Sc2GeSe (R-3m), shear strain of +2.25% between the [0001] and [1-100] directions
functional: SevenNet-l3i5 (machine-learned potential)
lowest optical phonon at the zone centre (negative if imaginary): 105.0 cm⁻¹

Be3HgS2Se2 (Pmm2)
functional: PBEsol
lowest optical phonon at the zone centre (negative if imaginary): 32.70 cm⁻¹
mean electronic relative permittivity: 7.028
long-wavelength refractive index (mean over directions): 2.651

Tl3Sr2BaS3Cl3 (Cm), ε_biax = +1% in the (001) plane
functional: r²SCAN
lowest optical phonon at the zone centre (negative if imaginary): 40.94 cm⁻¹
mean electronic relative permittivity: 4.128
long-wavelength refractive index (mean over directions): 2.032

CoCu2Ba2O2S2 (I4/mmm), pressurized to 12 GPa
functional: PBEsol
lowest optical phonon at the zone centre (negative if imaginary): 92.54 cm⁻¹

intermetallic NbRh5 (Cmmm)
functional: PET-OMAD-S (machine-learned potential)
lowest optical phonon at the zone centre (negative if imaginary): 148.2 cm⁻¹

ZrHfLu2N2O4 (C2)
functional: PBEsol
lowest optical phonon at the zone centre (negative if imaginary): 65.36 cm⁻¹
mean electronic relative permittivity: 6.095
long-wavelength refractive index (mean over directions): 2.469

HgCd3S3Se (R3m)
functional: r²SCAN
lowest optical phonon at the zone centre (negative if imaginary): 31.26 cm⁻¹
mean lattice thermal conductivity at 300 K: 2.445 W/(m K)
lattice thermal conductivity across the c axis at 300 K: 2.336 W/(m K)
lattice thermal conductivity along the c axis at 300 K: 2.664 W/(m K)
mean lattice thermal conductivity at 300 K with a single isotope of each element: 2.472 W/(m K)

Hg2Mg2S3Te (Cmmm)
functional: PET-OMat-S (machine-learned potential)
lowest optical phonon at the zone centre (negative if imaginary): -64.45 cm⁻¹

cesium silver hafnium fluoride (CsAgHfF6) (P312)
functional: PET-OMat-S (machine-learned potential)
lowest optical phonon at the zone centre (negative if imaginary): 29.92 cm⁻¹

Pb2CaTeO6 (C2/m)
functional: r²SCAN
lowest optical phonon at the zone centre (negative if imaginary): 12.11 cm⁻¹

scandium cobalt aluminum germanide (Sc3CoAl3Ge2) (P-62m), ε_biax = +0.5% in the (10-10) plane
functional: r²SCAN
lowest optical phonon at the zone centre (negative if imaginary): 171.8 cm⁻¹

In2ZnS2Se2 (P1), pressurized to 6 GPa
functional: HSE06
lowest optical phonon at the zone centre (negative if imaginary): 73.34 cm⁻¹

Al2GaP2As (I-4m2)
functional: PBEsol
lowest optical phonon at the zone centre (negative if imaginary): 90.75 cm⁻¹
mean electronic relative permittivity: 9.563
mean lattice thermal conductivity at 300 K: 37.39 W/(m K)
lattice thermal conductivity across the c axis at 300 K: 41.63 W/(m K)
mean lattice thermal conductivity at 300 K with a single isotope of each element: 38.13 W/(m K)
long-wavelength refractive index (mean over directions): 3.092

Ni2WCu (P4/mmm)
functional: LDA
lowest optical phonon at the zone centre (negative if imaginary): 139.4 cm⁻¹

intermetallic VMnAl2 (F-43m), under uniaxial strain of -3% in the [110] direction
functional: PET-OMat-S (machine-learned potential)
lowest optical phonon at the zone centre (negative if imaginary): 187.4 cm⁻¹

Ti3CuAl2 (P4/mmm)
functional: MACE-MPA-0 (machine-learned potential)
lowest optical phonon at the zone centre (negative if imaginary): 115.3 cm⁻¹

Ga4In3P6As (R3m), ε_biax = +3% in the (0001) plane
functional: MACE-MPA-0+D3(BJ) (machine-learned potential)
lowest optical phonon at the zone centre (negative if imaginary): 32.90 cm⁻¹

MgIn3O (Pm-3m)
functional: N12
lowest optical phonon at the zone centre (negative if imaginary): -57.23 cm⁻¹

InTlCuAgSe4 (I-4)
functional: BEEF-vdW
lowest optical phonon at the zone centre (negative if imaginary): 34.70 cm⁻¹

potassium indium silicide (KInSi) (P-6m2)
functional: PET-MAD-S 1.6 (machine-learned potential)
lowest optical phonon at the zone centre (negative if imaginary): 88.20 cm⁻¹

cadmium rhodium oxide (CdRh2O4) (Fd-3m)
functional: PBEsol
lowest optical phonon at the zone centre (negative if imaginary): 117.9 cm⁻¹
mean lattice thermal conductivity at 300 K: 21.27 W/(m K)
mean lattice thermal conductivity at 300 K with a single isotope of each element: 21.52 W/(m K)

OsOBr2 (Immm), in the unit cell of OsOCl2
functional: vdW-DF-cx
lowest optical phonon at the zone centre (negative if imaginary): 109.6 cm⁻¹

sodium silver selenide (NaAgSe) (F-43m)
functional: PET-OMAD-S+D3(BJ) (machine-learned potential)
lowest optical phonon at the zone centre (negative if imaginary): 102.9 cm⁻¹

cadmium zinc oxide (CdZn3O4) (P-4m2), under uniaxial strain of +1% in the [001] direction
functional: PBEsol
lowest optical phonon at the zone centre (negative if imaginary): 62.63 cm⁻¹

Na3InP2 (Ibam), -3% biaxial strain in the (001) plane
functional: PBEsol
lowest optical phonon at the zone centre (negative if imaginary): 20.70 cm⁻¹

intermetallic NbMoPd (P4/nmm), +2% equibiaxial strain in (001), other strain components zero
functional: HSE06
lowest optical phonon at the zone centre (negative if imaginary): 99.87 cm⁻¹

barium cadmium bismuth fluoride (BaCdBiF) (P4/nmm)
functional: PET-MAD-S 1.6 (machine-learned potential)
lowest optical phonon at the zone centre (negative if imaginary): 37.83 cm⁻¹

AgBSe2 (Cc), pressurized to 4 GPa
functional: PBEsol
lowest optical phonon at the zone centre (negative if imaginary): 48.15 cm⁻¹

AuSn (P6/mmm), on the lattice of CuSn
functional: PBEsol
lowest optical phonon at the zone centre (negative if imaginary): -100.5 cm⁻¹

Sn5S3Se2 (C2/m)
functional: r²SCAN
lowest optical phonon at the zone centre (negative if imaginary): -69.10 cm⁻¹

intermetallic Zr2Zn3Ga (Pmm2)
functional: PBEsol
lowest optical phonon at the zone centre (negative if imaginary): 97.83 cm⁻¹

Au3SbSeTe3 (R3m)
functional: optB88-vdW
lowest optical phonon at the zone centre (negative if imaginary): 26.84 cm⁻¹